With r2SCAN ΔSCF on r2SCAN+rVV10 geometries, we obtain for a surface Zr atom (bonded to 6 O and H; 1.3 Å below the adsorbate-free surface's top heavy atom) beside intact adsorbed HfCp(NMe2)3 on bare monoclinic ZrO2(-111) (coverage 0.75 per nm²) (remark: its lab check passed, but had no case like this; its calibration, in a metal, may not carry over; less sure, as electrons probably drifted into a level that the hole pulls down; less sure for a transition metal in a compound) a Zr 3d5/2 core ionization energy (relative to the vacuum level of the surface with no adsorbate, calibrated using one experimental peak) of 186.89 eV.